When the band of the antisymmetric Hf-N stretch of N bonded to two C and Hf (mixed with the rock of CH3 bonded to C; skeletal bend at N bonded to two C and Hf; 2 modes per cell) at the reacting site after the step Hf(NEtMe)4 → Hf(NEtMe)3* + NEtMe* on bare α-quartz SiO2(0001), closed by siloxane bridges (cell area 1.4 nm²) is calculated with r²SCAN+rVV10 (remark: not checked against measurements; the product may have lower forms), the infrared intensity (per cell, field normal to the surface) is 12 km/mol.

We ran GGA-PBEsol on the band of the Si-C stretch of CH3 bonded to Si (mixed with the wag of SiH2 bonded to C and Ge; one mode per cell) at the reacting site after the step SiH3CH3(g) → SiH2CH3* + H* (at the two atoms of one dimer (bare Ge and bare Ge)) on otherwise H-terminated Si(001)-2×1 (cell area 2.4 nm²) (remark: not checked against measurements; the product may have lower forms; rough, from few k-points) and found that its infrared intensity (per cell, summed over both in-plane directions) is 39 km/mol.

When the band of the wag of NH2 bonded to two Si (one mode per cell) at the reacting site before the step N-MoF5* + N2H4 → N-MoF4(NHNH2)* + HF (earlier: MoF6 binds at N-H and loses F as HF; one surface proton had also moved) on β-Si3N4(0001) with surface densities of 6.0 nm⁻² for NH2 and 6.0 nm⁻² for NH (cell area 1.5 nm²) is calculated with GGA-PBEsol (remark: not checked against measurements; rough, from few k-points), the infrared intensity (per cell, summed over both in-plane directions) is 240 km/mol.